First-principles data

InGaZnO4 in the amorphous phase, O atom (bonded to 2 In, 1 Ga and 1 Zn; 3.22 Å from the defect) at interstitial H (charge -1; as H on metal; nearest metals Zn at 1.7 Å, In at 2.1 Å, Zn at 2.9 Å, Ga at 3.0 Å and In at 3.2 Å)
functional: LAK on r2SCAN geometries
remark: such values missed their lab check; a learned potential made the glass; usually not the lowest form at this charge; includes a lasting rearrangement of the glass
NQCC C_Q for ¹⁷O: -2.08 MHz